Simulation summary

Crystal & Case & Method & Remark & Result \\
\hline
bare Rh(111) & surface Rh atom (bonded to 9 Rh, and to Cl and Al of the adsorbate; 0.1 Å above the adsorbate-free surface's top heavy atom; one of 2 alike) beside intact adsorbed AlCl3, coverage 1.01 per nm² & r2SCAN+rVV10 & at best metastable, as a reacted form is lower & minimum Rh–Rh bond length 2.66 Å; largest bond length d(Rh–Rh) 2.76 Å; substrate–adsorbate bond distance d(Rh–Cl) 2.43 Å; substrate–adsorbate bond distance d(Rh–Al) 2.78 Å \\
(Ga, Sb) co-doped anatase TiO$_{2}$ (2 Ga_Ti + 2 Sb_Ti in 8 f.u.) & stress-free, lowest-energy arrangement identified & DFT (PBEsol) & the same calculation in r2SCAN+rVV10 missed its lab check; these methods wrongly put other TiO2 phases below rutile & total energy with respect to the rutile phase 108.6 meV per formula unit \\